compound  symmetry  system  method  remark  result  observed
SnO2  P3221  (0001) surface, 8.5 Å film  PBEsol  -  calculated smallest direct gap 1.802 eV  SnO2 (P42/mnm): band gap = 3.5 eV (n-type electrode)
alpha-silicon nitride  -  nitrogen-site oxygen (site 4 of 4), 1 in 16  r²SCAN  -  substitution energy 1.73 eV  -
rutile hafnia  -  oxygen-site nitrogen, 6.25% N  PBEsol  doubtful  largest spin moment on one atom 0.583 μB  -
Al5NP4  Imm2  -  PBE  -  volume 18.4 Å³/atom  -
PtS (platinum monosulfide)  -  thin (101)-oriented layer, about 9 Å thick  optB88-vdW  -  electron affinity 5.32 eV  -
RbLiF2 (rubidium lithium fluoride)  C2/c  -  SevenNet-l3i5 (machine-learned potential)  -  energy of formation -2.84 eV/atom  -
brucite (H2MgO2)  -  2D form, 2 layers  HSE06@PBE  -  calculated band gap 5.02 eV  -
tetradymite-type Sb2SeTe2  R-3m  neutral Se vacancy, 35-atom cell, from the pure elements  PBE+D3(BJ)  -  defect formation energy 2.09 eV  -